Calculated properties

Cd3Te2Se [#44] by r2SCAN+rVV10 => magnetic moment per atom 0.00 Bohr magnetons per atom
Li2Si [I4/mmm] by r²SCAN => magnetic moment per atom 0.00 Bohr magnetons per atom
CoNiTe3 [#148] by r2SCAN+rVV10 => magnetic moment per atom 0.00 Bohr magnetons per atom
VSeF2 [#139] by r2SCAN+U+rVV10 => magnetic moment per atom 0.00 Bohr magnetons per atom
Bi4Sn2Cu2Sr [#65] by r²SCAN => magnetic moment per atom 0.00 Bohr magnetons per atom
Ni3V5Hf2 [#51] by r²SCAN (remark: the magnetic order is undecided) => magnetic moment per atom 0.09 Bohr magnetons per atom
GaYLa2O6 [#148] by r²SCAN => magnetic moment per atom 0.00 Bohr magnetons per atom
MgBa6F14 [#148] by r²SCAN => magnetic moment per atom 0.00 Bohr magnetons per atom
Co2Sb2O5 [#15] by r2SCAN+U+rVV10 => magnetic moment per atom 0.00 Bohr magnetons per atom
ThTe2 [#90] by r2SCAN+rVV10 => magnetic moment per atom 0.00 Bohr magnetons per atom
WMnCu2Te5 [#143] by r2SCAN+rVV10 (remark: the magnetic order is undecided) => magnetic moment per atom 0.41 Bohr magnetons per atom
Al6Be2O11 [#4] by r²SCAN => magnetic moment per atom 0.00 Bohr magnetons per atom
MnTa5Ti2 [#224] by r²SCAN => magnetic moment per atom 0.00 Bohr magnetons per atom
Na6CaTi7Te14 [P-3] by r²SCAN (remark: the magnetic order is undecided) => magnetic moment per atom 0.29 Bohr magnetons per atom
CrBiGeO5 [#42] by r2SCAN+U+rVV10 => magnetic moment per atom 0.00 Bohr magnetons per atom
Pd4AgNa7Te8 [#8] by r2SCAN+rVV10 => magnetic moment per atom 0.00 Bohr magnetons per atom